With r2SCAN with the coupling to phonons, we obtain for Nd3Th in Pm-3m a Sommerfeld constant γ from r2SCAN of 28.12 mJ/(mol K²).